Computed values

1. the second transition state in the aqueous oxidation of the Ge-Ge bond of Ge(OH)3-GeH3 (a cluster model of germanium) by H2O2 with HCl, 3 further explicit waters, etchant at 1 mol/L, its parts already together, multistep oxidation; at this point: 2 Ge-O bonds form, Ge-Cl breaks and O-O breaks: B3LYP-D4/C-PCM Ge-Ge bond distance (bond to the leaving group) 4.420 Å, imaginary frequency (absolute value) 501 1/cm, internuclear distance of the nascent Ge–O bond 2.315 Å, entering group–reaction centre–leaving group angle 40 °
2. first intermediate in the aqueous cleavage of the Ge-Ge bond of Ge(OH)3-GeH3 (a cluster model of germanium) by acid hydrolysis with H3O⁺, 3 further explicit waters, etchant at 1 mol/L, associative path; at this point: adduct: B3LYP-D4/C-PCM Ge-Ge bond distance (bond to the leaving group) 2.439 Å
3. the intermediate in the aqueous oxidation of the Ge-Ge bond of Ge(GeH3)2(OH)-GeH3 (a cluster model of germanium) by H2O2 with F⁻, 3 further explicit waters, etchant at 1 mol/L, its parts already together, multistep oxidation; at this point: adduct: B3LYP-D4/C-PCM Ge-Ge bond distance (bond to the leaving group) 2.449 Å
4. first transition state in the aqueous cleavage of the Ge-Ge bond of GeH2(GeH3)-GeH3 (a cluster model of germanium) by water, 2 further explicit waters, in pure water, direct path with no adduct; at this point: Ge-O forms, Ge-Ge breaks and H transfer: B3LYP-D4/C-PCM Ge-Ge bond distance (bond to the leaving group) 4.370 Å, imaginary frequency (absolute value) 504 1/cm, internuclear distance of the nascent Ge–O bond 1.899 Å, entering group–reaction centre–leaving group angle 123 °
5. first intermediate in the aqueous cleavage of the Ge-Ge bond of Ge(OH)3-GeH3 (a cluster model of germanium) by HF2⁻ with NH4⁺, 3 further explicit waters, etchant at 1 mol/L, its parts already together, associative path; at this point: adduct: B3LYP-D4/C-PCM Ge-Ge bond distance (bond to the leaving group) 2.432 Å, Ge–F bond distance (new bond) 2.050 Å, bond angle between the newly attached and departing groups 87 °